Simulation summary

Within r²SCAN+U, Fr2BiCu3F11 [Pm] is found to have an atomic volume of 17.1 Å3/atom.

Within r²SCAN+rVV10, triclinic GaCrGeS5 [P1, #1] is found to have an E_f of -0.72 eV per atom.